Calculated properties

We ran PBEsol on Gd replacing Ta in wolframite-type gallium orthotantalate (1 in 4) and found that its net spin moment of the cell is 5 μB and its largest spin moment on one atom is 6.607 μB.

When tetragonal HgPd₅Se (#123) is calculated with MS-B86bl, the density of states within about 0.4 eV of the Fermi level is 0.357 states/eV per atom.

We ran HSE06 on hexagonal iridium monoboride (112̄0) (#187) (4.5 Å film) and found that its calculated band gap is 0.00 eV.

We ran vdW-DF3-opt2 on Ba replacing La in rhombohedral CuLaO₃ (1 in 8) and found that its density of states within about 0.4 eV of the Fermi level is 0.235 states/eV per atom.

We ran r2SCAN on tetragonal ordered Cd₀.₈Hg₀.₂O (#87) and found that its volume is 13.5 Å³ per atom.

We ran PBEsol on AgSnSiAs3 (P1) and found that its volume is 24.5 Å³ per atom.

When Ru replacing Nb (5-fold site) in tetragonal Nb₅Ba₂O₉ (#123) (1 in 10) is calculated with r2SCAN, the lattice constant a is 4.168 Å, the lattice constant c is 12.22 Å, the mean distance from the doped site to its 5 nearest neighbours is 2.102 Å and the change in volume per atom is -0.782 %.

When the (110) surface of NbRu2RhAl2 (P4mm) (8.6 Å film) is calculated with GAM, the density of states within about 0.2 eV of the Fermi level is 0.624 states/eV per atom.

When Y2PtSi (Amm2) is calculated with r2SCAN+SOC, the density of states within about 0.4 eV of the Fermi level is 0.586 states/eV per atom.

We ran PBEsol on the (100) surface of HfNbTi2O8 (Cmmm) (9.9 Å film) and found that its surface energy is 0.99 J/m².

We ran r2SCAN+D3(BJ)-ATM on a neutral Al-on-In antisite in InAlS3 (C2/m) (30-atom cell, from the pure elements) and found that its formation energy is -0.98 eV.

We ran r2SCAN on Ag substituting for Mg (next to 2 Al, 2 In and 8 Mg) in Mg6InAl (P4/mmm) (8.33% Ag) and found that its lattice constant a is 4.367 Å, its lattice constant c is 8.771 Å, its mean distance from the doped site to its 12 nearest neighbours is 3.061 Å and its change in volume per atom is -2.696 %.

We ran PET-OMat-S (machine-learned potential) on a neutral Ga-on-Al antisite (site 2 of 2) in tetragonal ordered IrGa₀.₂Al₀.₈ (#123) (40-atom cell, from the pure elements) and found that its formation energy is 1.20 eV.

We ran HSE06 on Ta substituting for Hf in HfZrO4 (I41md) (1 in 4) (remark: doubtful) and found that its largest spin moment on one atom is 0.485 μB.

When a neutral La-on-Pd antisite (site 1 of 3) in tetragonal InZn₃Pd₄La₂ (#115) (30-atom cell) is calculated with r2SCAN, the density of states within about 0.4 eV of the Fermi level is 0.616 states/eV per atom.

We ran r2SCAN+SOC on a neutral Ru-on-Cu antisite in orthorhombic Al₂CuPtRu₂ (#65) (24-atom cell, from the pure elements) (remark: doubtful: it includes the strain energy of another functional's geometry) and found that its formation energy is 0.54 eV.